- Zr$_{2}$PtNiSn$_{2}$ (R3m), under uniaxial strain of +3% in the [1$\bar{1}$00] direction: GW (G0W0@PBE) calculated minimum direct band gap 1.199 eV